First-principles data

| formula | space group | system | experiment | method | remark | result |
|---|---|---|---|---|---|---|
| 2H-MoSe2 | - | - | - | PBEsol+DMFT | - | maximum dynamically screened moment of a d shell in the paramagnetic state 0.000 Bohr magnetons; largest instantaneous d-shell moment m_inst 1.756 Bohr magnetons |
| Cu2 Ga2 Sc1 Y1 | P-3m1, trigonal | - | - | optB88-vdW | - | calculated energy gap 0.00 eV |
| CaThI6 | C2/m | sheet, 2 layers | - | HSE06+D3(BJ) | - | ionisation energy 7.07 eV |
| F6 Mn1 Sr1 | R-3m, rhombohedral | (11-20) facet, 3.6 Å slab | - | DFT (r2SCAN) | - | magnetization M 0.38 μB/atom |
| NbMo3As6 | Cm | neutral Nb-on-Mo antisite (next to 6 As), 30-atom cell, from the pure elements | - | hybrid DFT (HSE06) | doubtful: it includes the strain energy of another functional's geometry | energy of formation -0.47 eV |
| montroydite (HgO) | Pnma, orthorhombic | point defect Bi_{Hg}, 1 of 16 replaced | undoped HgO (Pnma): band gap = 2.19 eV (photoconductivity) | rVV10 | - | calculated width of the largest electronic gap close to EF 0.629 eV; calculated energy gap between occupied and unoccupied states 0.000 eV |
| Ru3 Sc4 Si1 | P4/mmm, tetragonal | (110) facet, 4.6 Å slab | - | optB88-vdW | doubtful: it includes the strain energy of another functional's geometry | surface energy σ 1.81 J m⁻² |
| In4SbP3 | P-43m | - | - | DFT (r2SCAN) | - | calculated energy gap 0.34 eV |
| As2 Ge1 Hf6 | P31m, trigonal | point defect Ti_{Hf} (12-fold site), 1 of 18 replaced | - | DFT (r2SCAN) | - | unit cell dimension a 7.202 Å; length of lattice vector c 3.804 Å; doped-site bond distance d_avg, averaged over the 12 nearest neighbours 2.970 Å; change in cell volume per atom -1.031 % |
| Pb8 S3 Se1 Te4 | R-3m, rhombohedral | - | - | DFT (r2SCAN) | - | unit cell dimension a 8.880 Å; length of lattice vector c 21.72 Å |
| Ag1 Ga1 Te3 Zn1 | Cm, monoclinic | (010) facet, 6.5 Å slab | - | HSE12 | doubtful: it includes the strain energy of another functional's geometry | surface energy σ 0.26 J m⁻² |
| Al1 In2 P1 Sb2 | I-4m2, tetragonal | (100) facet, 4.4 Å slab | - | DFT (r2SCAN) | - | ionisation energy 5.05 eV |
| Li2Sn2Se3 | P-1 | Ga substituting for Sn, 1 in 10 | - | r²SCAN+rVV10+SOC | - | ΔE_sub 0.60 eV |
| As2 Ga1 K2 Li1 | Cmce, orthorhombic | point defect Pb_{Ga}, 1 of 4 replaced | - | vdW-DF2 | doubtful: the moment doesn't fit the electron count, so bands are partly filled on this k-mesh | total spin moment per cell 0.519 Bohr magnetons; largest on-site spin moment 0.042 Bohr magnetons |
| WSi2C3 | P3m1 | neutral C vacancy (next to 3 Si and 1 W), 24-atom cell | - | hybrid DFT (HSE06) | - | density of states within about 0.4 eV of the Fermi energy 0.255 states/eV per atom |
| Hg1 S1 | P4_2/mnm, tetragonal | point defect V_{Hg}^0, supercell size: 32 atoms, chemical potential limit: Hg-rich | - | GAM | - | energy of formation 2.51 eV |